Computed values

Within DFT (PBEsol), a sheet of HfTiS2Se2 (+1.6% biaxial strain in its plane) is found to have an E<sub>strain</sub> of 4.337 meV atom⁻¹ and an average in-plane stress (tensile positive) of 1.114 N/m.
Mo2VReS8 in Pmm2 was studied in PBE+D3(BJ), where its maximum first-shell S–neighbour separation r<sub>max</sub> equals 2.413 Å.